* gas-phase dissociative electron attachment e⁻ + TiEtCl → TiCl⁻ + C2H5: B2GP-PLYP-D3(BJ)//ωB97X-D3(BJ) (remark: not checked against measurements) thermodynamic threshold (T = 0 K) 1.40 eV
* Ni3SrGe2 (P63/mmc, No. 194): r2SCAN + SOC + Boltzmann transport (remark: the same calculation in r2SCAN missed its lab check) electron mean free path in the a direction at 295 K, as the ρλ product over the electron-phonon resistivity 10.7 nm, electron mean free path in the c direction at 295 K, as the ρλ product over the electron-phonon resistivity 5.95 nm, a-axis electron mean free path at 295 K (current-weighted average) 11.1 nm, current-weighted electron mean free path along the c axis at 295 K 8.24 nm